Formula & Case & Theory & Remark & Bader charge of the reacting Cl atom at the transition state [e] \\
\hline
W (110), bare & reaction WCl5 → WCl4* + Cl* at a full inhibitor layer of bis(dimethylamino)dimethylsilane (bound by SiMe2(NMe2)2 → SiC4H12N* + C2H6N*; 1.3 per nm²), 1.48 nm² surface unit cell & r2SCAN+rVV10 & - & -0.62 \\
Nb(110) whose terrace holds 4.9 Cl atoms per nm² & etch step *NbOCl2 + *Cl → NbOCl3(g) (the Nb is an adatom, and takes Cl from the terrace), surface unit cell of 1.23 nm² & r2SCAN+rVV10 & - & -0.73 \\
Mo (110), bare & reaction MoCl5 → MoCl4* + Cl* at a full inhibitor layer of HCOOH (bound by HCOOH → CHO2* + ½ H2; 7.2 per nm²), 1.54 nm² surface unit cell & r2SCAN+rVV10 & the inhibitors move aside, over an unknown barrier & -0.60 \\